r2SCAN predicts that GaN:Al (P6₃mc) with [Al] = 6.1×10²⁰ cm⁻³ (1.39% of Ga sites) (ordered doping, neutral 3m-symmetry centers, lattice parameters constrained to those of the undoped r2SCAN crystal) (remark: not checked against measurements) has an interatomic distance from Al averaged over its first nearest neighbors (1NN) of 1.893 Å, a shortest bond length around Al of 1.891 Å, a longest Al nearest-neighbor bond length of 1.898 Å, a displacement of the Al atom from its ideal lattice site of 0.00 Å and a mean radius R_1 of the replaced atom's first coordination shell in the dopant-free host of 1.948 Å.